First-principles data

1. Cs2Pb2I5Br (I4/mmm): PBE hole mass (harmonic mean over directions) 0.160 m_e, shear modulus (Hill average) 6.81 GPa, Young's modulus (Hill average) 17.80 GPa, highest zone-centre vibration of the computed cell 126.1 cm⁻¹, Poisson's ratio (Hill average) 0.306, longitudinal speed of sound in a polycrystal 2.312 km/s
2. MgBe3O4 (Cm): PBE (remark: doubtful) hole mass (harmonic mean over directions) 1.570 m_e
3. Cs2SnBr2I4 (Imm2): PBEsol (remark: doubtful: the gap is so narrow that the bands may be inverted) hole mass (harmonic mean over directions) 0.647 m_e
4. ZrSnO4 (Pmma): r2SCAN (remark: doubtful) hole mass (harmonic mean over directions) 1.262 m_e
5. CsKAg2O2 (Immm): WC (remark: doubtful) hole mass (harmonic mean over directions) 3.306 m_e
6. CdZrN2 (R-3m): PBE hole mass (harmonic mean over directions) 0.604 m_e
7. Ga5P3As2 (R3m): PBEsol hole mass (harmonic mean over directions) 0.166 m_e, shear modulus (Hill average) 49.13 GPa, Young's modulus (Hill average) 122.0 GPa, elastic constant C11 152.9 GPa, elastic constant C12 46.42 GPa
8. Y5In3O12 (P1): r²SCAN+D3(BJ) (remark: doubtful) hole mass (harmonic mean over directions) 4.045 m_e
9. Cu3AgO2 (R-3m): optB88-vdW hole mass (harmonic mean over directions) 0.614 m_e, highest zone-centre vibration of the computed cell 607.6 cm⁻¹
10. Sn2SeTe (C2/m), sheet, 2 layers: rev-vdW-DF2 hole mass (harmonic mean over directions) 0.088 m_e
11. LaSH (P4/nmm): r2SCAN hole mass (harmonic mean over directions) 0.504 m_e
12. Mg2TiGeO6 (R3): r2SCAN hole mass (harmonic mean over directions) 1.604 m_e
13. Cd3ZnTe2Se2 (Amm2): AM05 hole mass (harmonic mean over directions) 0.161 m_e, energy of mixing from Cd3ZnTe4 and Cd3ZnSe4 in the Amm2 structure 17.27 meV/atom
14. Al4AsP3 (P-43m): PBEsol+D3(BJ) hole mass (harmonic mean over directions) 0.322 m_e, shear modulus (Hill average) 44.11 GPa, Young's modulus (Hill average) 113.3 GPa, highest zone-centre vibration of the computed cell 436.8 cm⁻¹, energy of mixing from AlP and AlAs in the F-43m structure 4.796 meV/atom, Poisson's ratio (Hill average) 0.284
15. 3R-MoS2 (R3m), ultrathin sheet, 3 monolayers: PBEsol hole mass (harmonic mean over directions) 0.849 m_e
16. Zn6S2Se3Te (Pm): LDA hole mass (harmonic mean over directions) 0.234 m_e
17. Bi2SeS2 (Pm): PBE+D3(BJ) hole mass (harmonic mean over directions) 0.288 m_e, energy of mixing from Bi2S3 and Bi2Se3 in the R-3m structure 10.23 meV/atom
18. MgCdTi2O6 (R3): PBEsol hole mass (harmonic mean over directions) 1.933 m_e, highest zone-centre vibration of the computed cell 775.6 cm⁻¹, energy of mixing from CdTiO3 and MgTiO3 in the R3c structure 11.59 meV/atom
19. SnGeSiN4 (P2_1/m): PBEsol (remark: doubtful) hole mass (harmonic mean over directions) 1.629 m_e
20. MoWS4 (Cm), ultrathin sheet, 1 monolayer: LDA hole mass (harmonic mean over directions) 0.502 m_e
21. Sn2SSe (Amm2): rev-vdW-DF2 (remark: doubtful: the k-points may have missed a band edge, or a crossing of bands) hole mass (harmonic mean over directions) 0.121 m_e
22. HfZr2Se6 (R-3): PBE hole mass (harmonic mean over directions) 0.490 m_e
23. GeCSi4 (P-1): PBE (remark: doubtful) hole mass (harmonic mean over directions) 0.286 m_e
24. CaMg2I6 (C2/m): LDA hole mass (harmonic mean over directions) 0.620 m_e
25. α-quartz SiO2 (P3_221): LDA (remark: doubtful) hole mass (harmonic mean over directions) 3.158 m_e
26. Al4GeO8 (C2/m): r2SCAN hole mass (harmonic mean over directions) 4.481 m_e
27. Y2Sc2AlInN6 (Cm): r2SCAN hole mass (harmonic mean over directions) 0.523 m_e, energy of mixing from Y2Sc3InN6 and Y2Al3InN6 in the C2/m structure 42.21 meV/atom
28. MnP2SnSe4S2, ultrathin sheet: LDA hole mass (harmonic mean over directions) 0.681 m_e, largest spin moment on one atom 3.999 μB
29. Ba4HfZrPb2O12 (I4/mmm): WC (remark: doubtful) hole mass (harmonic mean over directions) 1.428 m_e
30. Cu3AlIn2O6 (C2/m): PBEsol (remark: doubtful) hole mass (harmonic mean over directions) 5.069 m_e
31. In2TeSe (Cm): r²SCAN+D3(BJ) hole mass (harmonic mean over directions) 0.200 m_e
32. γ-InSe (R3m), sheet, 3 layers: PBE+D3(BJ) hole mass (harmonic mean over directions) 1.494 m_e